{"formula": "SrFeF5", "sg": "P21/c", "xc": "r²SCAN+U", "log moment slope with log volume": 0.00, "hydrostatic bulk modulus [GPa]": 63.3}
{"formula": "CrRh₃Ti₄", "sg": "P4/mmm", "xc": "DFT-r2SCAN", "log moment slope with log volume": 6.81, "hydrostatic bulk modulus [GPa]": 183}
{"formula": "FeCo2SnN", "sg": "P4/mmm", "xc": "DFT-r2SCAN", "log moment slope with log volume": 1.80, "hydrostatic bulk modulus [GPa]": 184}
{"formula": "EuGa", "sg": "C2/m", "xc": "DFT-r2SCAN", "log moment slope with log volume": 0.06, "hydrostatic bulk modulus [GPa]": 36.3}
{"formula": "Bi₂OSrTi₂", "sg": "P4/mmm", "xc": "DFT-r2SCAN", "log moment slope with log volume": 1.89, "hydrostatic bulk modulus [GPa]": 65.6}
{"formula": "Y5Co2Sb", "sg": "Fmmm", "xc": "DFT-r2SCAN", "log moment slope with log volume": 1.40, "hydrostatic bulk modulus [GPa]": 60.2}
{"formula": "Ga₂Hf₆Mn", "sg": "P6̄2m", "xc": "DFT-r2SCAN", "log moment slope with log volume": 4.09, "hydrostatic bulk modulus [GPa]": 109}
{"formula": "CoHf₂", "sg": "I4/mcm", "xc": "DFT-r2SCAN", "log moment slope with log volume": 5.37, "hydrostatic bulk modulus [GPa]": 130}